Formula & Method & Remark & Result & experiment \\
\hline
Re on a Cd$_2$SeTe(001) substrate & r2SCAN with HSE06 band edges & this method failed a lab check: a barrier's change between two contacts on one III–V crystal; this method failed a lab check: a barrier's change between two nitrides or other such compounds on Si or Ge & electron barrier 0.296 eV; hole barrier 0.801 eV & - \\
Hf$_3$AlN(001) contact on cubic CdSe(110) & r2SCAN+rVV10 with HSE06 band edges & this method failed a lab check: a barrier's change between two metals on one substrate & electron barrier -0.127 eV; hole barrier 1.52 eV & - \\
NbSb$_2$(20-1) contact on BaMoO$_4$(101) & r2SCAN+rVV10 with HSE06 band edges & this method failed a lab check: a barrier's change between two metals on one substrate & electron barrier 2.91 eV; hole barrier 2.61 eV & - \\
W$_5$Si$_3$(101) contact on CaMg$_2$Sb$_2$(0001) & r2SCAN+rVV10 with HSE06 band edges & this method failed a lab check: a barrier's change between two metals on one substrate & electron barrier 0.460 eV; hole barrier 0.714 eV & - \\
ScSe(100) contact on Ca$_2$GeO$_4$(010) & r2SCAN+rVV10 with HSE06 band edges & this method failed a lab check: a barrier's change between two metals on one substrate & electron barrier 0.632 eV; hole barrier 4.82 eV & - \\
Ni$_3$Se$_2$(10-11) contact on WSe$_2$(0001) & r2SCAN+rVV10 with HSE06 band edges & this method failed a lab check: a barrier's change between two metals on one substrate & electron barrier 0.849 eV; hole barrier 0.567 eV & - \\
hexagonal Co(0001) contact on hexagonal CdS(0001)B, coincidence cell 2 & r2SCAN+rVV10 with HSE06 band edges & this method failed a lab check: a barrier's change between two metals on one substrate & electron barrier 0.235 eV; hole barrier 1.96 eV & - \\
TiN(100) contact on RbSmO$_2$(0001) & r2SCAN+rVV10 with HSE06 band edges & this method failed a lab check: a barrier's change between two metals on one substrate; 4f levels left out & electron barrier 4.16 eV; hole barrier 0.727 eV & - \\
TiN(100) contact on AuBr(001) & r2SCAN+rVV10 with HSE06 band edges & this method failed a lab check: a barrier's change between two metals on one substrate & electron barrier 0.636 eV; hole barrier 1.87 eV & - \\
Pd$_2$Ge on an InGaAs$_2$(001) substrate & r2SCAN with HSE06 band edges & this method failed a lab check: a barrier's change between two contacts on one III–V crystal; this method failed a lab check: a barrier's change between two nitrides or other such compounds on Si or Ge & electron barrier -0.0229 eV; hole barrier 0.542 eV & - \\
Au(111) contact on CaF$_2$(111) & r2SCAN+rVV10 with HSE06 band edges & this method failed a lab check: a barrier's change between two metals on one substrate & electron barrier 4.57 eV; hole barrier 4.92 eV & - \\
Ru(10-10)–1L ZrS$_2$ interface & r2SCAN+rVV10 with HSE06 band edges & the sheet didn't stay whole; this method failed a lab check: a barrier's change between two contacts, against spectra & electron barrier 0.733 eV; hole barrier 1.25 eV & - \\
Ni$_3$Si(100) contact on SrTiO$_3$(100) & r2SCAN+rVV10 with HSE06 band edges & this method failed a lab check: a barrier's change between two metals on one substrate & electron barrier 0.435 eV; hole barrier 2.90 eV & - \\
FePt(001) contact on ZnGa$_2$Se$_4$(100) & r2SCAN+rVV10 with HSE06 band edges & this method failed a lab check: a barrier's change between two metals on one substrate & electron barrier 1.52 eV; hole barrier 0.913 eV & - \\
Cu(111) contact on CuAlS$_2$(101), coincidence cell 2 & r2SCAN+rVV10 with HSE06 band edges & this method failed a lab check: a barrier's change between two metals on one substrate & electron barrier 1.69 eV; hole barrier 1.45 eV & - \\
rhombohedral Sb (0001)/rhombohedral RbLaS₂ (0001) & r2SCAN+rVV10 with HSE06 band edges & this method failed a lab check: a barrier's change between two metals on one substrate & electron barrier 3.06 eV; hole barrier 0.368 eV & - \\
NdGa$_2$(0001) contact on SrSiO$_3$(10-1) & r2SCAN+rVV10 with HSE06 band edges & this method failed a lab check: a barrier's change between two metals on one substrate; 4f levels left out & electron barrier 1.01 eV; hole barrier 5.45 eV & - \\
Hf on a GaAs(100) substrate & r2SCAN with HSE06 band edges & this method failed a lab check: a barrier's change between two contacts on one III–V crystal; this method failed a lab check: a barrier's change between two nitrides or other such compounds on Si or Ge & electron barrier 0.567 eV; hole barrier 0.658 eV & Hf on GaAs: Schottky barrier for electrons = 0.82 eV (300 K, n-type; average where reported values spread), Schottky barrier for holes = 0.68 eV (300 K) \\
Au(111)/PbF$_2$(111) (fluorite structure) & r2SCAN+rVV10 with HSE06 band edges & - & electron barrier 3.06 eV & - \\
Fm-3m Au(111) on R-3m Al4C3(0001) & r2SCAN+rVV10 with HSE06 band edges & this method failed a lab check: a barrier's change between two metals on one substrate & electron barrier 1.32 eV; hole barrier 0.824 eV & - \\
WN(10-10) contact on NaInSe$_2$(10-14) & r2SCAN+rVV10 with HSE06 band edges & this method failed a lab check: a barrier's change between two metals on one substrate & electron barrier 0.725 eV; hole barrier 1.06 eV & - \\
monolayer SnO on Cr(110) & r2SCAN+rVV10 with HSE06 band edges & this method failed a lab check: a barrier's change between two contacts, against spectra & electron barrier 1.65 eV; hole barrier 2.33 eV & - \\
Ta(110)/Li-ended LiAlO$_2$(101) (γ-LiAlO2 structure) & r2SCAN+rVV10 with HSE06 band edges & - & electron barrier 1.59 eV & - \\
Zr on a Ga$_2$AsSb(001) substrate & r2SCAN with HSE06 band edges & this method failed a lab check: a barrier's change between two contacts on one III–V crystal; this method failed a lab check: a barrier's change between two nitrides or other such compounds on Si or Ge & electron barrier 0.0229 eV; hole barrier 0.389 eV & - \\
Sc(0001)–1L SnS$_2$ interface & r2SCAN+rVV10 with HSE06 band edges & the sheet didn't stay whole; this method failed a lab check: a barrier's change between two contacts, against spectra & electron barrier 1.03 eV; hole barrier 1.43 eV & - \\
Hf$_2$S(0001) contact on AgYTe$_2$(001) & r2SCAN+rVV10 with HSE06 band edges & this method failed a lab check: a barrier's change between two metals on one substrate & electron barrier 0.317 eV; hole barrier 1.12 eV & - \\
P4/mmm TiAl(110) on Cmcm AgCuS(010) & r2SCAN+rVV10 with HSE06 band edges & this method failed a lab check: a barrier's change between two metals on one substrate & electron barrier 0.0627 eV; hole barrier 1.07 eV & - \\
Ta(110) contact on SnO$_2$(100) & r2SCAN+rVV10 with HSE06 band edges & this method failed a lab check: a barrier's change between two metals on one substrate & electron barrier -0.556 eV; hole barrier 3.41 eV & - \\
NbIr(100) contact on PtO$_2$(100) & r2SCAN+rVV10 with HSE06 band edges & this method failed a lab check: a barrier's change between two metals on one substrate & electron barrier 0.871 eV; hole barrier 1.24 eV & - \\
TiW(100) [bcc (100)] contact on trigonal SiO$_2$(01-11) & r2SCAN+rVV10 with HSE06 band edges & this method failed a lab check: a barrier's change between two metals on one substrate & electron barrier 2.68 eV; hole barrier 5.18 eV & - \\
I4/mmm TiAl3(112) on P-31m BaSb2O6(10-11) & r2SCAN+rVV10 with HSE06 band edges & this method failed a lab check: a barrier's change between two metals on one substrate & electron barrier 0.265 eV; hole barrier 4.60 eV & - \\
Ta(110) contact on LaRhO$_3$(001) & r2SCAN+rVV10 with HSE06 band edges & this method failed a lab check: a barrier's change between two metals on one substrate & electron barrier 1.20 eV; hole barrier 0.945 eV & - \\